DFT results

[rev-vdW-DF2 on r2SCAN+rVV10 geometries] a-SiO_x with x = 1.75 (simulation cell: Si40O70), reaction Si-O + H2O → Si-OH + H-O of one molecule with one Si-O bond, lowest among the bonds of this kind examined (remark: the same calculation in r2SCAN+rVV10 missed its lab check on reaction energies; the glass is a bond-switching model): overall reaction energy from the free gas molecule and guest-free glass to the product (negative if downhill) = -0.49 eV
[RPBE//rev-vdW-DF2] the reaction cyclo[CH2CH2CHCHCH]* → CpH* + H* on Al-terminated RuAl(100) (remark: not checked against measurements): reaction energy for separately adsorbed reactants and products = 0.12 eV